When the Ni(Zr) defect in monoclinic zirconia in P21/c (charge +2, spin 1, about C1 symmetry, nucleus: O with 1 Ni at 1.92 Å and 2 Zr at 2.38 to 2.55 Å, with the most spin) is calculated with HSE06 (remark: a lower, rearranged state exists), the integrated p spin density inside the atomic PAW sphere is 0.772 electrons.

We ran HSE06 on P on Si's site next to interstitial H in ZrSiO4 in I41/amd (charge -1, spin 1/2, about C1 symmetry, nucleus: O with 1 P at 1.58 Å and 2 Zr at 2.25 to 2.36 Å, 2.36 Å from the atom with the most spin) (remark: this charge is never the stable one) and found that its integrated p spin density inside the atomic PAW sphere is 0.001 electrons.

When Cu on the B site in BN in F-43m (charge -1, spin 1/2, about Cs symmetry, nucleus: N with 3 B at 1.49 to 1.51 Å and 1 Cu at 1.81 Å, 1.81 Å from the atom with the most spin, mean of 2 alike) is calculated with HSE06, the integrated p spin density inside the atomic PAW sphere is 0.055 electrons.

When the (Zn(Al)–C(O)) defect complex in alpha-alumina (charge 0, spin 1/2, about C1 symmetry, nucleus: O with 3 Al at 1.82 to 2.03 Å and 1 Zn at 2.11 Å, 2.55 Å from the atom with the most spin) is calculated with HSE06 (remark: this charge is never the stable one), the integrated p spin density inside the atomic PAW sphere is 0.055 electrons.